{"formula": "(101) face of α-cristobalite SiO2, hydroxylated with 4.9 single silanols per nm², then loaded with 2.5 HF per nm²", "case": "one impact of a neutral 50 eV Ar atom, incident along the normal, on a line that passes 1.30 Å from O 1.1 Å below the top and 0.26 Å from Si 2.1 Å below the top, slab at 0 K, depths below the host's highest atom, negative above it", "xc": "r2SCAN molecular dynamics", "remark": "one trajectory, not a mean", "kinetic energy of the projectile (at 26.2 fs) [eV]": 35.60, "kinetic energy of the projectile (at 32.1 fs) [eV]": 10.23, "kinetic energy of the projectile (at 50.3 fs) [eV]": 2.30, "kinetic energy of the projectile (at 128.3 fs) [eV]": 1.09, "kinetic energy of the projectile (at 208.8 fs) [eV]": 1.10, "kinetic energy of the projectile (at 262.2 fs) [eV]": 1.08}
{"formula": "pristine copper (111) surface", "case": "one impact of a neutral 50 eV Ar atom, incident at 30° from the normal, on a line that passes 0.44 Å from Cu at the top and 1.77 Å from Cu at the top, slab at 0 K, depths below the host's highest atom, negative above it", "xc": "r2SCAN molecular dynamics", "remark": "one trajectory, not a mean", "kinetic energy of the projectile (at 0.8 fs) [eV]": 50.02, "kinetic energy of the projectile (at 5 fs) [eV]": 49.96, "kinetic energy of the projectile (at 9.2 fs) [eV]": 49.81, "kinetic energy of the projectile (at 13.4 fs) [eV]": 49.20, "kinetic energy of the projectile (at 17.7 fs) [eV]": 45.61, "kinetic energy of the projectile (at 22.5 fs) [eV]": 15.40}
{"formula": "bare TiN(100) surface", "case": "one impact of a neutral 25 eV Kr atom, incident along the normal, on a line that passes 1.08 Å from N at the top and 1.12 Å from Ti 0.2 Å below the top, slab at 0 K, depths below the host's highest atom, negative above it", "xc": "r2SCAN molecular dynamics", "remark": "one trajectory, not a mean", "kinetic energy of the projectile (at 1.3 fs) [eV]": 25.04, "kinetic energy of the projectile (at 9.8 fs) [eV]": 25.03, "kinetic energy of the projectile (at 18.4 fs) [eV]": 24.83, "kinetic energy of the projectile (at 27.1 fs) [eV]": 23.32, "kinetic energy of the projectile (at 36.4 fs) [eV]": 16.55, "kinetic energy of the projectile (at 43.3 fs) [eV]": 8.47}
{"formula": "pristine amorphous Al2O3 surface", "case": "one impact of a neutral 15 eV Ar atom, incident along the normal, aimed at a point 0.1 Å from the middle of the widest gap between the top atoms, on a line that passes 0.60 Å from O 1.6 Å below the top and 1.78 Å from Al 1.7 Å below the top, slab at 0 K, depths below the host's highest atom, negative above it", "xc": "r2SCAN molecular dynamics", "remark": "one trajectory, not a mean; a learned potential made the glass", "kinetic energy of the projectile (at 110.6 fs) [eV]": 1.54, "kinetic energy of the projectile (at 131.6 fs) [eV]": 2.36, "kinetic energy of the projectile (at 149.6 fs) [eV]": 2.58, "kinetic energy of the projectile (at 167.6 fs) [eV]": 2.60, "kinetic energy of the projectile (at 185.6 fs) [eV]": 2.57}
{"formula": "bare GaN(10-10) surface", "case": "one impact of a neutral 15 eV Ar atom, incident along the normal, aimed at a point 0.1 Å from the middle of the widest gap between the top atoms, on a line that passes 1.64 Å from N at the top and 1.73 Å from Ga 0.3 Å below the top, slab at 0 K, depths below the host's highest atom, negative above it", "xc": "r2SCAN molecular dynamics", "remark": "one trajectory, not a mean", "kinetic energy of the projectile (at 64.4 fs) [eV]": 0.79, "kinetic energy of the projectile (at 84 fs) [eV]": 3.30, "kinetic energy of the projectile (at 98.1 fs) [eV]": 4.08, "kinetic energy of the projectile (at 112.1 fs) [eV]": 4.23, "kinetic energy of the projectile (at 126.1 fs) [eV]": 4.25}
{"formula": "pristine amorphous InGaZnO4 surface", "case": "one impact of a neutral 5 eV Cl atom, incident along the normal, aimed at a point 0.1 Å from the highest In atom, on a line that passes 1.69 Å from O at the top and 0.10 Å from In 1.2 Å below the top, slab at 0 K, depths below the host's highest atom, negative above it", "xc": "r2SCAN molecular dynamics", "remark": "one trajectory, not a mean; a learned potential made the glass", "kinetic energy of the projectile (at 91.3 fs) [eV]": 0.70, "kinetic energy of the projectile (at 130.3 fs) [eV]": 0.37, "kinetic energy of the projectile (at 171.7 fs) [eV]": 0.26}
{"formula": "Si(100)-(2×1):H with one H per dimer Si atom", "case": "one impact of a neutral 25 eV H atom, incident along the normal, on a line that passes 1.92 Å from Si 1.2 Å below the top and 0.14 Å from Si 2.5 Å below the top, slab at 0 K, depths below the host's highest atom, negative above it", "xc": "r2SCAN molecular dynamics", "remark": "the pseudopotentials make the closest collision's repulsion too low; one trajectory, not a mean", "kinetic energy of the projectile (at 0.1 fs) [eV]": 25.05, "kinetic energy of the projectile (at 1 fs) [eV]": 25.08, "kinetic energy of the projectile (at 1.9 fs) [eV]": 25.13, "kinetic energy of the projectile (at 2.9 fs) [eV]": 25.22, "kinetic energy of the projectile (at 3.8 fs) [eV]": 25.36, "kinetic energy of the projectile (at 4.7 fs) [eV]": 25.37}